crystal, system, method, result
[Ce(NO₃)(OH)(H₂O)₆]²⁺ in aqueous solution, "distorted capped square antiprismatic, singlet, ligand bound by 2 O; ligand, in any protonation state: nitrate", B3LYP-D4/C-PCM with no outer waters, O–H bond length for the most positively charged H 0.972 angstrom; zero-point energy 450.2 kJ/mol; coordination number of cerium 9
[Ru(C₂H₈N₂)₂(OH)(H₂O)]²⁺ in aqueous solution, "octahedral, doublet, ligand bound by 4 amine N; ligand, in any protonation state: ethylenediamine", B3LYP-D4/C-PCM with no outer waters, O–H bond length for the most positively charged H 0.971 angstrom; zero-point energy 717.2 kJ/mol; coordination number of ruthenium 6
WOF₂(OH)₃²⁻ ion in water solution, "doublet state, octahedral geometry", B3LYP-D4/C-PCM with no outer waters, O–H bond length for the most positively charged H 0.970 angstrom; zero-point energy 117.2 kJ/mol; coordination number of tungsten 6
[Rh(C₂H₈N₂)(H₂O)₄]3+ in water, "octahedral, singlet, ligand bound by 2 amine N; ligand, in any protonation state: ethylenediamine", B3LYP-D4/C-PCM with no outer waters, O–H bond length for the most positively charged H 0.975 angstrom; zero-point energy 584.1 kJ/mol; coordination number of rhodium 6